First-principles data

Compound  System  Method  H–Mo separation at the saddle point for the bond that forms [angstrom]  O–Si separation at the saddle point for the bond that forms [angstrom]  Si–H separation at the saddle point for the bond that breaks [angstrom]  Lower bound on the saddle-point imaginary frequency [cm^-1]
Si(100)(2×1) saturated with one OH/H pair per dimer (all OH on one side of the row)  reaction Si-H* + MoO2Cl2 → Si-(MoO2Cl2·H)*, 1.18 nm² cell  r²SCAN+rVV10  1.85  1.99  1.68  77